DFT results

According to DFT-PBEsol, an O vacancy in a stack of amorphous HfO2 and amorphous SiO2 between TiN(001) electrodes with 1.7 more O per nm² (at interface 2 (electrode/amorphous SiO2), 2.0 Å from the electrode's outer plane, bonded to 1 Si and 1 Ti, 8.6×10¹³ per cm²) (remark: one site in one model; only its sign was checked against measurements) has a ΔΦB,n (> 0 when the effective work function increases) of 0.19 eV.

At the LAK level, C_O in a stack of (010)-oriented m-HfO2 between (001)-oriented TiN electrodes (distance to the outermost electrode plane 2.2 Å, interface 1, neighbours: 3 Hf, 1 Ti, sheet density 9.4×10¹³ cm⁻²) (remark: one site in one model; includes another atom's leaving its site; includes a wider rearrangement of the stack; only its sign was checked against measurements) shows a ΔΦB,n (> 0 when the effective work function increases) of 0.14 eV.

At the DFT-r2SCAN level, W on Zr's site in a stack of orthorhombic Hf0.5Zr0.5O2 between W(001) electrodes with 6.0 more O per nm² (2.6 Å from the electrode's outermost atomic layer at interface 1, bonded to 7 O, 7.5×10¹³ cm⁻²) (remark: one site in one model; only its sign was checked against measurements) shows a ΔΦB,n (> 0 when the effective work function increases) of -0.04 eV.

According to LAK, N on O's site in a stack of amorphous ZrO2 between TiN(001) electrodes (distance to the outermost electrode plane 2.1 Å, interface 1, neighbours: 1 Ti, 3 Zr, sheet density 8.6×10¹³ cm⁻²) (remark: one site in one model; includes another atom's leaving its site; includes a wider rearrangement of the stack; another form of the defect shifts it differently; the oxide holds a little charge at the Fermi level; only its sign was checked against measurements) has a ΔΦB,n (> 0 when the effective work function increases) of -0.17 eV.

At the DFT-HSE06 level, an O vacancy in a stack of amorphous Al2O3 between Mo(110) electrodes with 6.2 more O per nm² (1.2 Å from the electrode's outer plane at interface 2, at a site bonded to 1 Al + 3 Mo, 8.9×10¹³ per cm²) (remark: one site in one model; only its sign was checked against measurements) shows a ΔΦB,n (> 0 when the effective work function increases) of -0.05 eV.

According to DFT-HSE06, an N vacancy in a stack of amorphous Al2O3 sandwiched between TaN(001) electrodes (N = 8.0×10¹³ cm⁻², inside the electrode at 4.4 Å from interface 1, first shell of 6 Ta) (remark: one site in one model; includes a wider rearrangement of the stack; only its sign was checked against measurements) has a ΔΦB,n (> 0 when the effective work function increases) of 0.05 eV.

According to DFT-r2SCAN, C on O's site in a stack of amorphous SiO2 between TiN(001) electrodes with 1.7 more O per nm² (2.7 Å from the electrode's outer plane at interface 1, at a site bonded to 2 Si + 1 Ti, 8.6×10¹³ per cm²) (remark: one site in one model; the defect moves or rebonds away from this site; includes another atom's leaving its site; another form of the defect shifts it differently; only its sign was checked against measurements) has a ΔΦB,n (> 0 when the effective work function increases) of 0.53 eV.

According to DFT-HSE06, Si on Ti's site in a stack of orthorhombic Hf0.5Zr0.5O2 between TiN(111) electrodes with 5.6 more O per nm² (in the electrode's outer plane at interface 1, at a site bonded to 3 N + 3 O, 6.3×10¹³ per cm²) (remark: one site in one model; run without spin; only its sign was checked against measurements) has a ΔΦB,n (> 0 when the effective work function increases) of -0.07 eV.

At the DFT-r2SCAN level, O interstitial in a TaC(001)/monoclinic HfO2(001)/TaC(001) stack (interface 2, 2.1 Å from the electrode's surface plane, 7.5×10¹³ /cm²) (remark: one site in one model; only its sign was checked against measurements) shows a ΔΦB,n (> 0 when the effective work function increases) of 0.16 eV.

According to DFT-PBEsol, Y on Hf's site in a stack of monoclinic HfO2(001) between Ti3AlC(001) electrodes (2.9 Å from the electrode's outer plane at interface 1, at a site bonded to 6 O, 7.5×10¹³ per cm²) (remark: one site in one model; the oxide holds a little charge at the Fermi level; only its sign was checked against measurements) has a ΔΦB,n (> 0 when the effective work function increases) of 0.11 eV.

At the DFT-r2SCAN level, C on O's site in a stack of amorphous Ta2O5 between TiN(001) electrodes with 5.2 more O per nm² (in the electrode's outer plane at interface 1, at a site bonded to 1 Ta + 1 Ti, 8.6×10¹³ per cm²) (remark: one site in one model; the defect moves or rebonds away from this site; includes a wider rearrangement of the stack; only its sign was checked against measurements) shows a ΔΦB,n (> 0 when the effective work function increases) of 0.02 eV.

According to LAK, interstitial O in a stack of amorphous Al2O3 between Ru(0001) electrodes (1.4 Å from the electrode's outer plane at interface 2, 10.5×10¹³ per cm²) (remark: one site in one model; only its sign was checked against measurements) has a ΔΦB,n (> 0 when the effective work function increases) of -0.05 eV.